DFT results

Ti-Ag-Cu compound Ti2AgCu3 in P3m1, (11-20)-oriented surface, 8.1 Å film by HSE06 → electron work function 3.70 eV